| Formula | Symmetry | Theory | Average nearest-neighbor distance at the 3-coordinate Hf site [angstrom] |
|---|---|---|---|
| HfTa2VC2 | Pm, monoclinic | r2SCAN | 2.272 |